Q: What does DFT (r2SCAN) give for Ta2Nb2C3As2 in P-3m1?
A: The fractional area of the dominant set of symmetry-equivalent faces on the Wulff polyhedron is 93 % and the elongation of the equilibrium crystal shape is 1.

Task: estimate the DFT (r2SCAN) result for TiO2 in Fmm2.
Answer: fractional area of the dominant set of symmetry-equivalent faces on the Wulff polyhedron 51 %

Task: estimate the DFT (r2SCAN) result for Li3In4N4 in R3m.
Answer: fractional area of the dominant set of symmetry-equivalent faces on the Wulff polyhedron 66 % and elongation of the equilibrium crystal shape 1

Task: estimate the DFT (r2SCAN) result for Rb2Lu2Ti3O10 in Pc.
Answer: fractional area of the dominant set of symmetry-equivalent faces on the Wulff polyhedron 77 %

Task: estimate the r²SCAN+rVV10 result for CsY3Sc2Zr3N9 in P3m1.
Answer: fractional area of the dominant set of symmetry-equivalent faces on the Wulff polyhedron 71 %, elongation of the equilibrium crystal shape 1, particle sphericity from the Wulff construction 0.60 and E_form (5 nm NP) -1.764 eV atom⁻¹

Q: What does DFT (r2SCAN) give for Ta4Ga2C3 in P-3m1?
A: The fractional area of the dominant set of symmetry-equivalent faces on the Wulff polyhedron is 43 %, the elongation of the equilibrium crystal shape is 1 and the particle sphericity from the Wulff construction is 0.86.

Task: estimate the DFT (r2SCAN) result for KSc4Zr3N8 in R-3m.
Answer: fractional area of the dominant set of symmetry-equivalent faces on the Wulff polyhedron 51 %, elongation of the equilibrium crystal shape 1, particle sphericity from the Wulff construction 0.76 and E_form (5 nm NP) -1.782 eV atom⁻¹

Task: estimate the r²SCAN+rVV10 result for CsSn9Se12S6 in P-3m1.
Answer: fractional area of the dominant set of symmetry-equivalent faces on the Wulff polyhedron 59 %, ECS flatness 4.2, elongation of the equilibrium crystal shape 1 and E_form (5 nm NP) -0.437 eV atom⁻¹